According to r²SCAN, Mn-for-Ni substitution at the (110) twin interface in MnP-type NiSi (solute swapped for a Ni atom 2.7 Å from the plane of the boundary, one per 0.68 nm² of boundary area) (remark: not checked against measurements) has a solute segregation energy, referenced to a substitutional site in bulk NiSi (negative values favour segregation) of -0.01 eV.